Calculated properties

Calculations on an Os substitutional (OsC) in cubic C (carbon) [Fd-3m] (charge -1, spin 1/2, about C3v symmetry, nucleus: C with 4 C at 1.52 to 1.55 Å, 4.03 Å from the atom with the most spin, mean of 3 alike) with PBEsol on HSE06 geometries yield an isotropic HFCC for ¹³C of 21.8 MHz, a dipolar part of the ¹³C hyperfine interaction, (A∥ − A_iso)/2 of 1.14 MHz and a ∫(ρ↑ − ρ↓) dV over the atom's Voronoi cell of 0.011 electrons.